First-principles data

| Compound | System | Method | Remark | Result |
|---|---|---|---|---|
| amorphous SiO2 with 4.1 OH per nm² | reaction O-H* + HfCl4 → O-HfCl3* + HCl at a full inhibitor layer of butanoic acid (bound by nPrCOOH + OH* → C4H7O2* + H2O; 3.4 per nm²), less one molecule per cell,, 1.45 nm² cell, gas at 10 Pa | transition-state theory on r2SCAN+rVV10 | not checked against measurements; an unconfirmed saddle; one patch of a glass that a learned potential made; the slab has a lower form; with estimated vibrations | Arrhenius activation energy referenced to the adsorbed state at 250 °C 0.67 eV; log10 of the prefactor of the reaction from the adsorbed state in s⁻¹ at 250 °C 13.1; log10 of the first-order rate constant for reaction of the adsorbed species, in s⁻¹, at 250 °C 6.6; log10 of the reaction probability per surface collision at 250 °C 0.0 |
| amorphous Si3N4 with 4.3 NH2 and 4.3 NH per nm² | reaction N-H* + MoO2Cl2 → N-MoO2Cl* + HCl at a full inhibitor layer of CF3COOH (bound by CF3COOH + NH2* → C2O2F3* + NH3; 3.4 per nm²), less one molecule per cell,, 1.16 nm² cell, gas at 10 Pa | transition-state theory on rev-vdW-DF2//r2SCAN+rVV10 | not checked against measurements; its edge-sharing tetrahedra may be unusually reactive; one patch of a glass that a learned potential made; the slab has a lower form; with estimated vibrations | Arrhenius activation energy referenced to the adsorbed state at 400 °C 1.11 eV; log10 of the first-order rate constant for reaction of the adsorbed species, in s⁻¹, at 400 °C 4.9; log10 of the reverse rate constant in s⁻¹ at 400 °C 12.8; log10 of the reaction probability per surface collision at 400 °C -7.2 |
| bare Ru(0001) | reaction HfCp(NMe2)3 → C11H22HfN3* + H* (by C-H scission; HfCp(NMe2)3 = (cyclopentadienyl)tris(dimethylamido)hafnium) at a full inhibitor layer of diethyl sulfide (bound by Et2S → C2H5S* + C2H5*; 2.5 per nm²), 1.57 nm² cell, gas at 10 Pa | transition-state theory on rev-vdW-DF2//r2SCAN+rVV10 | not checked against measurements; an unconfirmed saddle; the inhibitors move aside, over an unknown barrier; with estimated vibrations | Arrhenius activation energy referenced to the adsorbed state at 250 °C 1.10 eV; log10 of the first-order rate constant for reaction of the adsorbed species, in s⁻¹, at 250 °C -2.2; log10 of the reverse rate constant in s⁻¹ at 250 °C 11.3; log10 of the reaction probability per surface collision at 250 °C -15.0 |